Task: estimate the r2SCAN meta-GGA result for WC-type NbN (P-6m2) (+4.5% shear strain between [0001] and [11-20]).
Answer: DOS near E_F (about ±0.2 eV) 0.096 states/eV per atom, strain-induced change in total energy 15.58 meV per atom and σ_shear 10.15 GPa

Task: estimate the r2SCANh result for Sn2MgO3 (Pmn21) (+2% biaxial strain in the (001) plane, other dimensions held).
Answer: calculated lowest direct bandgap 2.464 eV and median energy of optical excitations 5.214 eV